Calculated properties

Q: What does HSE06+D3 give for WO(PO4)F (P-1, #2)?
A: The volume is 12.9 Å³/atom.